DFT (PBEsol) predicts that ZnSiGeO5 (C2/c) has a K_0 of 188 GPa.

DFT (PBEsol) gives NbTaN (P4/nmm, #129) a K_0 of 276 GPa.

PET-OMat-S (machine-learned potential) gives CaSr7As4 (C2/m, #12) a K_0 of 27 GPa.

DFT (PBEsol) gives NbHf3C4 (Cmmm, #65) a K_0 of 268 GPa.

HSE06 hybrid DFT predicts that GaIn2P2Sb (P3m1, #156) has a K_0 of 60 GPa.

DFT (PBEsol) predicts that Sr2MgIn3 (Cm) has a K_0 of 37 GPa.

PET-OMAD-S (machine-learned potential) gives 4H-silicon carbide a K_0 of 213 GPa. In the lab, SiC (P63mc) shows a bulk modulus of 220 GPa (4H, 300 K).

DFT (PBEsol) gives Ti3W6Al2Ta (Imm2, #44) a K_0 of 202 GPa.

rVV10 predicts that MgGe2I6 (C2/m, #12) has a K_0 of 19 GPa.

DFT (PBEsol) predicts that PdRb2OSe (Imm2, #44) has a K_0 of 35 GPa.

DFT (PBEsol) gives BiCsSeTe (R3m, #160) a K_0 of 30 GPa.

DFT (PBEsol) predicts that CrCoNi3 (Cm) has a K_0 of 241 GPa.

SevenNet-0 (machine-learned potential) gives Sn2Pd2CuAg3 (Amm2, #38) a K_0 of 100 GPa.

DFT (PBEsol) gives TiTa3N2 (P3m1, #156) a K_0 of 264 GPa.

PET-OMat-S (machine-learned potential) gives ZnLi2GeTe4 (I-4, #82) a K_0 of 26 GPa.

SevenNet-l3i5 (machine-learned potential) gives Sc4LaP4As (Imm2, #44) a K_0 of 87 GPa.

DFT (PBEsol) predicts that BTaO4 (F-43m, #216) has a K_0 of 137 GPa.

PET-OMat-S (machine-learned potential) predicts that GaInB2N4 (I-42m, #121) has a K_0 of 218 GPa.

MACE-MPA-0 (machine-learned potential) gives GaAg2LuS4 (I-4, #82) a K_0 of 49 GPa.

PET-OMat-S (machine-learned potential) gives Rh4TiTa3 (I4/mmm, #139) a K_0 of 218 GPa.

DFT (PBEsol) gives WV2Si6 (C222, #21) a K_0 of 203 GPa.

DFT (PBEsol) predicts that Ni3IrSc2 (R-3m, #166) has a K_0 of 180 GPa.

PET-OMAD-S (machine-learned potential) predicts that In2Sc3N5 (R-3m, #166) has a K_0 of 190 GPa.

DFT (PBEsol) gives MgSr5Se5S (Cm, #8) a K_0 of 48 GPa.